We ran r2SCAN+D3(BJ) on Cs incorporated on the Sr sublattice (site 2 of 2) in rhombohedral Bi$_2$Sr$_3$S$_4$Te$_2$ (space group R$\bar{3}$m) (1 out of 9) (remark: doubtful: the moment doesn't fit the electron count, so bands are partly filled on this k-mesh) and found that its cell spin magnetic moment is 0.778 μ_B and its maximum site-projected spin moment is 0.281 μ_B.
We ran DFT-r2SCAN on B substituting for Ge (site 2 of 2) in SiGe2N4 (space group P21/m) (1 in 8) (remark: doubtful: the moment doesn't fit the electron count, so bands are partly filled on this k-mesh) and found that its cell spin magnetic moment is 0.874 μ_B and its maximum site-projected spin moment is 0.264 μ_B.